Al (Fm-3m), defect pair of copper and off-center sulfur, each replacing one aluminum atom,, 108-site supercell by DFT (r2SCAN) => Cu–S distance in the lowest-energy configuration found 2.34 Å